{"compound": "bare (110)-oriented Mo", "system": "loss peak (mostly the antisymmetric deformation of CH3 bonded to N) in the infrared difference spectrum (after less before, reacting groups only, field normal to the surface, 20 cm-1 line width) of the step NMe2* + H* → HNMe2 (earlier: HNMe2 dissociates at a bond to H), 1.1 nm² cell", "method": "r2SCAN+rVV10", "remark": "not checked against measurements; the product may have lower forms", "IR band strength lost per cell, taken as that of one line with the same peak amplitude [km/mol]": 8.1}
{"compound": "β-Si3N4(0001) (NH2: 6.0 nm⁻², NH: 6.0 nm⁻²)", "system": "loss peak (mostly the antisymmetric N-H stretch of weakly hydrogen-bonded NH2 bonded to Hf and Si) in the infrared difference spectrum (after less before, reacting groups only, field normal to the surface, 20 cm-1 line width) of the step N-HfCl(NH2)2* + NH3 → N-Hf(NH2)3* + HCl (earlier: HfCl4 binds at N-H and loses Cl as HCl, then NH3 replaces the grafted group's Cl with NH2, releasing HCl (twice)), 1.5 nm² cell", "method": "r2SCAN+rVV10", "remark": "not checked against measurements; the product may have lower forms", "IR band strength lost per cell, taken as that of one line with the same peak amplitude [km/mol]": 11}
{"compound": "Q³ α-cristobalite SiO2(101) surface (4.9 SiOH nm⁻²)", "system": "loss peak (mostly the O-H stretch of hydrogen-bonded OH bonded to Si; the higher in wavenumber of 2 such) in the infrared difference spectrum (after less before, reacting groups only, field normal to the surface, 20 cm-1 line width) of the step Hf-O-H* + SiH(NMe2)3 → Hf-O-SiH(NMe2)2* + HNMe2 (earlier: HfCl4 binds at O-H and loses Cl as HCl, then H2O replaces the grafted group's Cl with OH, releasing HCl (three times)), 1.6 nm² cell", "method": "r2SCAN+rVV10", "remark": "not checked against measurements; the product may have lower forms", "IR band strength lost per cell, taken as that of one line with the same peak amplitude [km/mol]": 380}
{"compound": "hydroxylated α-Al2O3(0001) slab bearing 15.3 bridging OH per square nanometer of surface", "system": "loss peak (mostly the O-H stretch of OH bonded to two Al; the lower in wavenumber of 2 such) in the infrared difference spectrum (after less before, reacting groups only, field normal to the surface, 20 cm-1 line width) of the step O-H* + (O)2HfCl2* → (O)3HfCl* + HCl (earlier: HfCl4 binds at O-H and loses Cl as HCl, then the grafted group loses Cl as HCl to another O-H), 1.4 nm² cell", "method": "r2SCAN+rVV10", "remark": "not checked against measurements; the product may have lower forms", "IR band strength lost per cell, taken as that of one line with the same peak amplitude [km/mol]": 15}